Calculated properties

Q: What does r²SCAN+rVV10 give for Nb incorporated on the Pb sublattice (Nb_Pb) in galena (PbS) (Fm-3m)?
A: The d_NN(Nb–S) at q = +3 is 2.49 Å and the displacement of Nb from the lattice site in charge state +3 is 0.00 Å.